First-principles data

We ran DFT (PBEsol) on the band of the umbrella of CH3 bonded to Si (5 modes per cell) at the reacting site after the step O-H* + SiMe3(NMe2) → O-SiMe3* + HNMe2 on α-cristobalite SiO2(101) with OSi(CH3)3 and OH surface densities of 2.4 and 2.4 nm⁻², respectively (1.6 nm² supercell) (remark: such values missed their lab check in r2SCAN+rVV10; one of several forms of this termination; the product may have lower forms) and found that its intensity-weighted average harmonic wavenumber is 1207 cm⁻¹.